First-principles data

Compound	Symmetry	Case	Method	Result
Ag2GeSTe2	Cmc2_1	uniaxially strained by +1.6% along [100]	r2SCAN meta-GGA	lattice constant a 13.40 Å; lattice constant b 7.342 Å; lattice constant c 6.830 Å; density 5.688 g/cm³; mean distance to the nearest neighbour 2.473 Å; shortest distance from Ag to its first shell of neighbours 2.548 Å
Ti3SnO	Pm-3m	-	DFT (PBEsol)	lowest optical phonon at the zone centre (negative if imaginary) 132.2 cm⁻¹
Au12Bi3Sb	Fmm2	-	DFT (PBEsol)	formation energy 0.0 eV per atom
Au2Ni3B2	C2/m	-	DFT (PBEsol)	density of states within about 0.2 eV of the Fermi level 0.388 states/eV per atom